First-principles data

B8P3N5 in Cm / GFN1-xTB (tight binding) / bulk modulus B0 258 GPa
GaS in P63mc, nanosheet, 2 ML / PBE+D3(BJ) / electron affinity χ 3.85 eV
Sb2SSeI2 in Pmc21, nanosheet, 2 ML / HSE06@PBE / valence band maximum below the vacuum level 6.49 eV
HfMoCN in P3, W_{Mo} defect (6-fold site), sublattice concentration 1/9 / DFT (r2SCAN) / electronic density of states near the Fermi level (within about 0.4 eV) 0.284 states/eV per atom
WSeTe in P63mc, nanosheet, 3 ML / rVV10 / cleaving energy 0.54 J/m^2
Ba2SnO4, (001) film, about 13 Å thick, with Sr for the outermost Ba / DFT (LDA) / valence band maximum below the vacuum level 4.89 eV
SrCu2Sb2 in Cmme / DFT-PBE / unit-cell edge length a 6.497 angstrom / lattice parameter b 6.513 angstrom / cell parameter along the c axis 10.87 angstrom
FeNiB2(010) slab in Amm2, slab thickness = 7.3 Å / DFT-PBE / specific surface energy 2.87 J/m^2
PdPt2Ni12 in C2/m / MACE-MPA-0 (machine-learned potential) / bulk modulus B0 211 GPa
BiSbSeTe2 in C2/m, nanosheet, 1-layer / PBE+D3(BJ) / E_form -0.16 eV atom⁻¹
InGaAl4N6 in R3 / DFT (LDA) (remark: doubtful: it includes the strain energy of another functional's geometry) / mixing energy relative to GaAl2N3 and InAl2N3 in the R3 structure -1.215 meV/atom
ordered Hf0.5Ti0.5N(110) slab in P4/mmm, slab thickness = 6.6 Å / DFT-PBE (remark: doubtful: the k-mesh, or the interpolation on it, may be too coarse) / electronic density of states near the Fermi level (within about 0.2 eV) 0.434 states/eV per atom
Ga4TeSeS2, nanosheet / vdW-DF-C09 (remark: doubtful) / electron affinity χ 4.02 eV
ZnTe(110) slab in F-43m, slab thickness = 15.0 Å / DFT-PBEsol / electron affinity χ 3.53 eV [expt.: ZnTe (cubic, F-43m): electron affinity 3.53 eV (298 K)]
TiTaNbC3 in I4mm / DFT-PBE / electronic density of states near the Fermi level (within about 0.2 eV) 0.333 states/eV per atom
vacancy-ordered double perovskite Cs2HfCl6(111) slab, slab thickness = 11.9 Å / DFT-PBEsol / mean nearest-neighbour distance 2.694 angstrom / film thickness t from the outermost nuclear positions 8.809 angstrom / shortest interatomic contact 2.428 angstrom
W3MoS4Se4 in Pmm2, Sb_{Se} defect (site 1 of 2), sublattice concentration 1/8 / DFT (LDA) (remark: doubtful) / net spin magnetization integrated over the cell 0.325 Bohr magnetons / largest atomic spin magnetic moment 0.078 Bohr magnetons
K2NaLiTa4O12 in Amm2 / SevenNet-l3i5 (machine-learned potential) / isotropic shear modulus μ (Hill approximation) 82.19 GPa / Young's modulus (Voigt–Reuss–Hill average) 208.7 GPa / highest Γ-point phonon frequency of the simulation cell 915.4 cm^-1
Cd2Sb2Te5 in P-3m1, Te_{i}^0 defect, 36-atom simulation cell, with respect to the elemental phases / PBEsol+D3(BJ) (remark: doubtful: it includes the strain energy of another functional's geometry) / defect formation energy 2.18 eV
Zr2SnGeO8 in P2/m / DFT-PBEsol / mean nearest-neighbour (NN) distance of tin for a coordination number of 6 2.073 angstrom / mean nearest-neighbour (NN) distance of zirconium for a coordination number of 6 2.085 angstrom
beta-Si3N4(0001) slab, slab thickness = 4.4 Å / DFT (r2SCAN) / electron affinity χ 4.46 eV [expt.: Si3N4 (amorphous): electron affinity 2.1 eV]
TiSiO4 in P2/c / rigid-ion Morse (force field) (remark: doubtful: it relaxed to a cell whose proportions differ from the given one's by over 8%) / V/N 10.2 Å3/atom
ordered CdS0.6Se0.4 in R3m, Sb_{Se} defect (site 1 of 2), doped with 25% antimony / DFT (r2SCAN) / unit-cell edge length a 4.212 angstrom / cell parameter along the c axis 53.01 angstrom / average of the 4 shortest interatomic distances from the doping site 2.826 angstrom / ΔV/V (per-atom volumes) 1.582 %
3R-MoS2 in R3m, nanosheet, 2 ML / LDA (VWN) (remark: doubtful) / me* 0.75 m_e